Computed values

DFT-r2SCAN run on K3Cm(AsO4)2 (P2_1/m, monoclinic) finished: computed band gap = 4.12 eV